First-principles data

We ran MS-PBEl on Ti6RuSi11 (space group P1) (close pair) and found that its DOS within ~0.4 eV of EF is 0.459 states/eV per atom.
When the (100) facet of GeSc2Te4 (space group I-4m2, No. 119) (slab thickness = 8.7 Å) is calculated with DFT-r2SCAN, the EA is 4.1 eV.
When a neutral hafnium self-interstitial in Ti2WHfO8 (space group C2, No. 5) (36-atom supercell) is calculated with r2SCAN+D3(BJ), the DOS within ~0.4 eV of EF is 0.238 states/eV per atom, the spin polarisation near the Fermi level is 54.90 %, the total magnetic moment per cell is 3.97 Bohr magnetons and the largest local spin magnetic moment μ_spin is 0.580 Bohr magnetons.
We ran DFT-r2SCAN on MoSrF6 (space group R-3, No. 148) and found that its largest local spin magnetic moment μ_spin is 1.296 Bohr magnetons.
When the (100) surface of ThFe2Si2 (space group I4/mmm) (8.0 Å film) is calculated with DFT-r2SCAN (remark: doubtful: a missing or small moment may come from starting with too little spin, or none), the DOS within ~0.2 eV of EF is 0.832 states/eV per atom.
When a neutral gallium-on-gold antisite (5-fold site) in Ga4InAu3Ba2 (space group P-4m2, No. 115) (30 atoms per supercell, pure elements as reference) is calculated with MACE-MPA-0 (machine-learned potential), the defect formation enthalpy ΔHf is 0.4 eV.
When AlTl2NaF6 (space group Fm-3m, No. 225) is calculated with HSEsol+SOC (remark: doubtful), the directionally averaged hole effective mass (harmonic mean) is 1.129 mₑ.
We ran MACE-MPA-0 (machine-learned potential) on Ba2Ge2As3P (space group C2, No. 5) and found that its heat of formation is -0.6 eV per atom.